Within r²SCAN, a Ga atom (bonded to 4 O at 1.81 to 1.90 Å) (the lower in coupling of 2 such) in a-InGaZnO$_4$ at a low density of 4.75 g/cm³ (defect-free, quenched sample 8) (remark: such values missed their lab check; a learned potential made the glass) is found to have a ⁷¹Ga quadrupolar coupling constant C_Q of 12.9 MHz and a η (EFG) of 0.74.